Simulation summary

crystal	space group	functional	total magnetic moment per atom [μB per atom]
monoclinic tungsten diarsenide	#12	r²SCAN+rVV10	0.0